hexagonal Re (10-10)/cubic Au (110), fit 3 by r2SCAN+rVV10 → work of separation 3.40 J/m^2, shortest nearest-neighbour distance across the interface 2.64 Å, ΔΦ (Re relative to Au) -0.268 eV
vertical MgBr2/CdPSe3 heterostructure of monolayers by r2SCAN+rVV10 with HSE06 band edges (remark: this method failed a lab check: barrier for holes) → Ev(CdPSe3) - Ev(MgBr2) 1.83 eV